{"formula": "Li impurity at the Σ5 (310)[001] symmetric tilt grain boundary in face-centered cubic Cu", "case": "most compressed Cu substitutional site, solute coverage 1/0.81 nm⁻²", "xc": "r²SCAN", "remark": "this method missed its lab check", "segregation energy from a substitutional site in bulk Cu (negative if bound) [eV]": 0.06}